DFT results

When a substitutional Zr impurity at the Ta site in Ti3TaIn2C2 (space group P3m1, trigonal) (1 of 4 replaced) is calculated with r2SCAN meta-GGA, the DOS within ~0.4 eV of EF is 0.361 states/eV per atom.